First-principles data

Calculations on CsCuAuBr6 (P1) with r²SCAN+rVV10 yield an effective mass of electrons of 16.00 m_0.
Calculations on K2ZrBr4Cl2 (#12) with r²SCAN+rVV10 yield an effective mass of electrons of 2.00 m_0.
With r²SCAN, we obtain for YPdF6 (#2) an effective mass of electrons of 12.00 m_0.
With r²SCAN+U+rVV10, we obtain for Rb3Tl3CoBr8 (#166) an effective mass of electrons of 31.00 m_0.
Calculations on C3H12Ga2N2Se7 (#4) with r²SCAN+rVV10 yield an effective mass of electrons of 1.70 m_0.
Calculations on C22H18N4O6 (P-1) with r²SCAN+rVV10 yield an effective mass of electrons of 2.80 m_0.
Calculations on CsGaH4 (#62) with r²SCAN yield an effective mass of electrons of 0.87 m_0.
With r²SCAN, we obtain for Rb4P2Se6·4H2O (#58) an effective mass of electrons of 0.54 m_0.
Calculations on K2Te3 (#62) with r²SCAN+rVV10 yield an effective mass of electrons of 0.28 m_0.
Calculations on MgNbRuIn (#216) with r²SCAN yield an effective mass of electrons of 0.56 m_0.
With r²SCAN+rVV10, we obtain for CsKLiI3 (#63) an effective mass of electrons of 0.35 m_0.
With r²SCAN, we obtain for Mg2(PO4)Cl (Pna21) an effective mass of electrons of 0.44 m_0.
With r²SCAN, we obtain for BaAlSiH (#156) an effective mass of electrons of 0.42 m_0.
With r²SCAN, we obtain for Li8Be5(BO3)6 (#2) an effective mass of electrons of 0.68 m_0.
With r²SCAN, we obtain for EuAlF6 (#225) an effective mass of electrons of 24.00 m_0.
With r²SCAN, we obtain for Mg2ZnN2 (I4/mmm) an effective mass of electrons of 0.44 m_0.
Calculations on Sr2CoSbO6 (#139) with r²SCAN+U yield an effective mass of electrons of 9.50 m_0.
With r²SCAN, we obtain for BeO (P63/m) an effective mass of electrons of 0.66 m_0.
With r²SCAN, we obtain for Li2WO4 (R-3) an effective mass of electrons of 28.00 m_0.
With r²SCAN, we obtain for CsNpVO6 (#74) an effective mass of electrons of 0.85 m_0.
Calculations on Zn3O(SO4)2 (#63) with r²SCAN yield an effective mass of electrons of 0.46 m_0.
Calculations on cubic K2SnCl6 (#225) with r²SCAN+rVV10 yield an effective mass of electrons of 0.47 m_0.
Calculations on Cd(NH2)I (#51) with r²SCAN+rVV10 yield an effective mass of electrons of 0.30 m_0.
With r²SCAN, we obtain for GaSb3(PO4)6 (#146) an effective mass of electrons of 0.74 m_0.
With r²SCAN+rVV10, we obtain for KNaTiBr6 (#149) an effective mass of electrons of 8.40 m_0.
Calculations on Sr6P3N (R-3) with r²SCAN+rVV10 yield an effective mass of electrons of 0.28 m_0.
Calculations on EuAg2GeSe4 (#23) with r²SCAN+rVV10 yield an effective mass of electrons of 0.40 m_0.
Calculations on RbLiB2Br8 (#148) with r²SCAN+rVV10 yield an effective mass of electrons of 1.40 m_0.
Calculations on ZnAu2O4 (#88) with r²SCAN yield an effective mass of electrons of 1.80 m_0.
Calculations on AcPuN2Br (#11) with r²SCAN yield an effective mass of electrons of 14.00 m_0.
With r²SCAN, we obtain for Sr2Cu2S3 (#12) an effective mass of electrons of 0.47 m_0.
With r²SCAN, we obtain for K2WO2F4 (#12) an effective mass of electrons of 12.00 m_0.